Calculated properties

hydroxylated (-111) surface of monoclinic HfO2 with 2.3 terminal OH/nm² and 2.3 bridging OH/nm², band of the bend of OH bonded to two Hf (the higher in wavenumber of 2 such; 2 modes per cell) at the reacting site before the step O-H* + HfCl4 → O-HfCl3* + HCl, lateral cell size 1.3 nm² / rev-vdW-DF2 (remark: such values missed their lab check in r2SCAN+rVV10) / intensity-weighted band centre (harmonic) 1075 1/cm
amorphous In-Zn mixed oxide with a molar In-to-Zn ratio of 2:1, O atom (bonded to 3 In; 2.70 Å from the defect) at an O vacancy holding one H (charge +1; as H on metal; the missing O was bonded to 4 In; nearest metals In at 2.1 Å, In at 2.2 Å, In at 2.6 Å, In at 3.0 Å and In at 3.5 Å) / DFT-r2SCAN (remark: such values missed their lab check; a learned potential made the glass) / C_Q (e²qQ/h) of ¹⁷O 4.37 MHz / ηQ 0.72
gaseous triisopropylgallium (Ga(iPr)3), Ga atom (bonded to 3 C), one molecule in free space / RPBE ΔSCF on r2SCAN+rVV10 geometries (remark: its lab check passed, but lacked some of these elements; its calibration, in a metal, may not carry over) / Ga 2p3/2 binding energy (referenced to the vacuum level, calibrated to one measured line) 1122.39 eV
amorphous InGaZnO_x (In/Ga/Zn molar ratio 1/2/1), 18 In atoms, quenched sample no. 3, free of defects / LAK on r2SCAN geometries (remark: such values missed their lab check, which had only other elements; a learned potential made the glass) / all-site mean magnitude of C_Q (e²qQ/h) for ¹¹⁵In 218 MHz / magnitude of the ¹¹⁵In quadrupole coupling constant C_Q averaged over the 7 atoms with 5 O nearest neighbors 216 MHz / magnitude of the ¹¹⁵In quadrupole coupling constant C_Q averaged over the 11 atoms with 6 O nearest neighbors 220 MHz
bilayer of α-In2Se3-type Ga2Se3 (fourfold side up) on α-In2Se3-type Ga2Se3 (fourfold side down) sliding from AbBcA BcAaB to AbBcA CaBbC stacking, stacking sequence read from the bottom up, capital letters denote anions / r2SCAN+rVV10 (remark: not checked against measurements; rough, as the fitted sliding curve is poor; a change to the β form may be easier than sliding) / sliding barrier (out of AbBcA BcAaB stacking) 20.31 meV per unit cell / sliding barrier per area (out of AbBcA BcAaB stacking) 1.645 meV/Å² / sliding barrier (out of AbBcA CaBbC stacking) 12.41 meV per unit cell
adsorbed tungsten cluster of 3 atoms on clean α-MoO3(010), adsorption only, no surface reaction / DFT-PBEsol (remark: the same calculation in r2SCAN+rVV10 missed its lab check; an atom lies within the surface; may include a change of the surface itself; rests on an intact structure that is metastable against reacting with the surface; the flat form isn't level) / energy of the heaped or upright form less the flat-lying form -0.47 eV
SiMe3(NMe2) adsorbed on Si(111), with one CH3 on each top Si atom, coverage 0.87 per nm², intact / ωB97M-V//r2SCAN+rVV10 (remark: not checked against measurements) / adsorption energy (negative if bound) -0.49 eV
monoclinic (P21/c) HfO2 with Sr on 3.12% of the cation sites and compensating vacancies on 1.56% of the O sites, clamped to the polar phase's (111) plane at +3% biaxial strain, in its own lowest orientation, one quasi-random Hf31SrO63 cell / r2SCAN+rVV10 / Born effective charge Z* of Sr (average) 2.68 e / Born effective charge Z* of Hf (average) 5.12 e / Born effective charge Z* of O (average) -2.56 e